Simulation summary

formula	symmetry	functional	volume per atom [Å^3/atom]
tetragonal Ir2PtNi	P4/mmm, No. 123	PBEsol	13.4